Cs4NiO5 in P-1, #2, element: Ni; PBEsol+U+V (U and V by linear response); PBEsol+U+V max. site moment 0.93 μB